DFT results

Ni(001) on Hf-ended SrHfO3(101) (orthorhombic perovskite structure) by r²SCAN+rVV10 with HSE06 band edges => φ<sub>Bn</sub> 2.29 eV
Fd-3m ZnAl2S4(100) on C2/c BiVO4(010) by r²SCAN+rVV10 => ideal work of separation 1.14 J/m2, minimum interfacial distance 1.85 Å, interface dipole (ID) 1.29 eV
interface between Cr(110) and baddeleyite-type ZrO<sub>2</sub>(001) by r²SCAN+rVV10 with HSE06 band edges => φ<sub>Bn</sub> 1.12 eV
CaNb<sub>2</sub>O<sub>4</sub>(100) [Pbcm]/Hg<sub>2</sub>GeSe<sub>4</sub>(001) [I-4] stack by r²SCAN+rVV10 with HSE06 band edges => valence-band edge of CaNb<sub>2</sub>O<sub>4</sub> above that of Hg<sub>2</sub>GeSe<sub>4</sub> 1.35 eV, conduction-band edge of CaNb<sub>2</sub>O<sub>4</sub> above that of Hg<sub>2</sub>GeSe<sub>4</sub> 2.32 eV
R-3m Bi3Se4(0001) on R-3m TlSbTe2(0001) by r²SCAN+rVV10 => minimum interfacial distance 3.28 Å, interface dipole (ID) 0.800 eV
La<sub>2</sub>SiO<sub>5</sub>(010) [P2<sub>1</sub>/c]/TiO<sub>2</sub>(100) [P4<sub>2</sub>/mnm] stack by r²SCAN+rVV10 with HSE06 band edges => valence-band edge of La<sub>2</sub>SiO<sub>5</sub> above that of TiO<sub>2</sub> 0.369 eV, conduction-band edge of La<sub>2</sub>SiO<sub>5</sub> above that of TiO<sub>2</sub> 3.24 eV
Cu<sub>2</sub>O(110) [Pn-3m]/ZnSnSb<sub>2</sub>(100) [I-42d] stack by r²SCAN+rVV10 with HSE06 band edges => valence-band edge of Cu<sub>2</sub>O above that of ZnSnSb<sub>2</sub> -0.692 eV, conduction-band edge of Cu<sub>2</sub>O above that of ZnSnSb<sub>2</sub> 0.898 eV
ScPtSb(110) [F-43m] with a HfIr<sub>3</sub>(110) [Pm-3m] overlayer by r²SCAN+rVV10 with HSE06 band edges (remark: this method failed a lab check: a barrier's change between two metals on one substrate) => φ<sub>Bn</sub> 0.978 eV, φ<sub>Bp</sub> -0.201 eV